{"formula": "CsZnBe2F8", "sg": "R-3", "xc": "DFT-HSE06", "sizes of the largest moments within atomic spheres (Zn) [μB]": 0.24, "sizes of the largest moments within atomic spheres (F) [μB]": 0.16}
{"formula": "CaPtN", "sg": "P42/mmc", "xc": "DFT-r2SCAN", "permittivity at 633 nm (ε1)": -0.40, "permittivity at 633 nm (ε2)": 4.0}
{"formula": "BaPdGe2", "sg": "Cmcm", "xc": "DFT-r2SCAN", "mean Bader charge (Ba) [e]": 1.26, "mean Bader charge (Pd) [e]": -0.69, "mean Bader charge (Ge) [e]": -0.29}
{"formula": "V4Co2Ir3", "sg": "C2/m", "xc": "DFT-r2SCAN", "nearest neighbours (V–Co) [Å]": 2.54, "nearest neighbours (V–Ir) [Å]": 2.55}
{"formula": "BaMnCl5", "sg": "Cc", "xc": "r2SCAN+U+rVV10", "electron mass (along b) [m_e]": 1.6}
{"formula": "La2AgIn", "sg": "P4/mmm", "xc": "DFT-r2SCAN", "wavelength (dip in reflectance) [nm]": 520, "reflectance (dip in reflectance) [%]": 53}
{"formula": "YMgPd6", "sg": "P4/mmm", "xc": "DFT-r2SCAN", "remark": "metallic, and in good metals electrons carry most of the heat", "electronic thermal conductivity by Wiedemann Franz at 300 K [W/(m K)]": 40, "bulk over shear modulus": 3.21, "longitudinal sound speed [km/s]": 4.51, "transverse sound speed [km/s]": 2.12, "mean sound speed [km/s]": 2.38, "Debye temperature [K]": 280, "minimum lattice thermal conductivity [W/(m K)]": 0.76}
{"formula": "FeSbO4", "sg": "Cmmm", "xc": "GW (G0W0 from r2SCAN)", "computed least direct gap [eV]": 3.03, "computed band gap with spin-orbit coupling [eV]": 3.02, "quasiparticle weight at valence top": 0.71, "quasiparticle weight at conduction bottom": 0.70}
{"formula": "BaSrZnGa", "sg": "F-43m", "xc": "DFT-r2SCAN", "volume [Å³ per atom]": 31.6}
{"formula": "ZrPd2Pt8", "sg": "C2/m", "xc": "DFT-r2SCAN", "states at the Fermi level per eV per atom of its element (Zr 4d)": 0.18, "states at the Fermi level per eV per atom of its element (Pd 4d)": 1.13, "states at the Fermi level per eV per atom of its element (Pt 5d)": 1.17}
{"formula": "Ba2Mg4Zn3In", "sg": "P-4m2", "xc": "DFT-r2SCAN", "states at the Fermi level per eV per atom of its element (Ba 5d)": 1.08, "states at the Fermi level per eV per atom of its element (Zn 3d)": 0.004, "states at the Fermi level per eV per atom of its element (In 5s)": 0.040, "states at the Fermi level per eV per atom of its element (In 5p)": 0.71}
{"formula": "NiAuAl", "sg": "I4mm", "xc": "DFT-r2SCAN", "wavelength (dip in reflectance) [nm]": 480, "reflectance (dip in reflectance) [%]": 38}
{"formula": "CsRb2AlF6", "sg": "R-3m", "xc": "DFT-r2SCAN", "nearest neighbours (Al–F) [Å]": 1.82, "nearest neighbours (Rb–F) [Å]": 2.81, "nearest neighbours (Cs–F) [Å]": 2.92}
{"formula": "Sc2NS", "sg": "R-3m", "xc": "DFT-r2SCAN", "volume [Å³ per atom]": 14.3}
{"formula": "LaNiSb", "sg": "P63/mmc", "xc": "DFT-r2SCAN", "formation energy [eV per atom]": -0.97}
{"formula": "MgSb2Se4", "sg": "C2/m", "xc": "r2SCAN+rVV10", "mean Bader charge (Mg) [e]": 1.67, "mean Bader charge (Sb) [e]": 1.02, "mean Bader charge (Se) [e]": -0.93}
{"formula": "ordered Mg0.25Zn0.75Rh", "sg": "R-3m", "xc": "DFT-r2SCAN", "absorption of a small sphere in water (400 to 700 nm) [μm²/μm³]": 22, "absorption of a small sphere in water (700 to 1350 nm) [μm²/μm³]": 6.1}
{"formula": "MnTi6S12", "sg": "C2/m", "xc": "DFT-r2SCAN", "magnetisation [T]": 0.11, "spin polarisation at Fermi level [%]": -39}
{"formula": "Ca2Bi", "sg": "P4/nmm", "xc": "r2SCAN+rVV10", "states at Fermi level with spin-orbit coupling [per eV per atom]": 0.12}
{"formula": "ScMnC2", "sg": "P63/mmc", "xc": "r2SCAN + SOC", "magnetic anisotropy constant [MJ/m³]": -1.35, "magnetic anisotropy energy [meV per magnetic atom]": -0.36}
{"formula": "BaHgGeSe4", "sg": "Ama2", "xc": "r2SCAN+rVV10", "quadrupole coupling size (Ge) [MHz]": 12.8, "highest NQR line (Ge) [MHz]": 2.08}
{"formula": "Li3Mg2SbS6", "sg": "C2/m", "xc": "DFT-HSE06", "computed band gap [eV]": 1.85}
{"formula": "Pb(NH3)2Br2", "sg": "C2/m", "xc": "r2SCAN+rVV10", "electron density of states mass [m_e]": 1.5, "effective density of conduction states at 300 K [per cm³]": 4.4e+19, "distance to the next conduction band [eV]": 1.10, "hole mass [m_e]": 2.5, "hole density of states mass [m_e]": 5.4, "effective density of valence states at 300 K [per cm³]": 3.2e+20}
{"formula": "Ti2Ir2PdCuAl2", "sg": "P-4m2", "xc": "DFT-r2SCAN", "remark": "metallic, and in good metals electrons carry most of the heat", "bulk over shear modulus": 4.39, "longitudinal sound speed [km/s]": 5.07, "transverse sound speed [km/s]": 2.12, "mean sound speed [km/s]": 2.40, "Debye temperature [K]": 294, "minimum lattice thermal conductivity [W/(m K)]": 0.88}
{"formula": "Rh3PdPt3", "sg": "R-3", "xc": "DFT-r2SCAN", "sizes of spin moments (with spin-orbit coupling, Rh) [μB]": 0.85, "sizes of spin moments (with spin-orbit coupling, Pd) [μB]": 0.32, "sizes of spin moments (with spin-orbit coupling, Pt) [μB]": 0.30, "net spin moment (with spin-orbit coupling) [μB per formula unit]": 3.67}
{"formula": "Li3Mg(CO3)(PO4)", "sg": "P21", "xc": "r2SCAN shifted to the HSE06 gap", "refractive index at long wavelengths": 1.57, "electronic permittivity": 2.46, "refractive index at 589 nm": 1.58, "birefringence at long wavelengths": 0.083, "birefringence at 589 nm": 0.087, "Abbe number": 76}
{"formula": "C4H6O6Zn", "sg": "P21/c", "xc": "r2SCAN+rVV10", "elastic constant (C46) [GPa]": 1.3}
{"formula": "Y6SiTe5", "sg": "C2/m", "xc": "r2SCAN+rVV10", "wavelength (dip in reflectance) [nm]": 700, "reflectance (dip in reflectance) [%]": 18}
{"formula": "CdH2Se2O8", "sg": "P21/c", "xc": "DFT-r2SCAN", "hole mass (at 10° from a) [m_e]": 5.0, "hole mass (along b) [m_e]": 14, "hole mass (at 10° from the normal to the ab plane) [m_e]": 17}
{"formula": "FeRu5Ga6", "sg": "Immm", "xc": "DFT-r2SCAN", "states at the Fermi level per eV per atom of its element (Fe 3d)": 0.34, "states at the Fermi level per eV per atom of its element (Ru 4d)": 0.45, "states at the Fermi level per eV per atom of its element (Ga 4s)": 0.008, "states at the Fermi level per eV per atom of its element (Ga 4p)": 0.094}
{"formula": "Ta2VRu", "sg": "P4/mmm", "xc": "DFT-r2SCAN", "electrons per atom (filled shells, Ta 5d)": 3.9, "band centre from the Fermi level (filled shells, Ta 5d) [eV]": -2.54, "electrons per atom (filled shells, V 3d)": 4.0, "band centre from the Fermi level (filled shells, V 3d) [eV]": -1.46, "electrons per atom (filled shells, Ru 4d)": 7.3, "band centre from the Fermi level (filled shells, Ru 4d) [eV]": -3.26}
{"formula": "BaAuP", "sg": "Cmcm", "xc": "r2SCAN+rVV10", "interband ε2 (3 eV)": 14, "interband ε2 (5 eV)": 8.1}